DFT results

HSE06+D3(BJ)//r2SCAN+rVV10 run on a 4-atom Cu cluster on Si(100)-(2×1), with one Cl on each dimer atom, lowest form found, unreacted with the surface (remark: the same calculation in r2SCAN+rVV10 missed its lab check; an atom lies within the surface; rests on an intact structure that is metastable against reacting with the surface) finished: fragmentation energy into adsorbed clusters of 2 and 2 atoms = 0.86 eV